DFT results

formula; system; functional; computed gap between filled and empty levels [eV]; net spin moment of the cell [μB]; largest spin moment on one atom [μB]
lithium niobate-type magnesium metatitanate; P substitutional on Mg, site fraction 1/8; DD-RSH-CAM; 0.000; 1; 0.209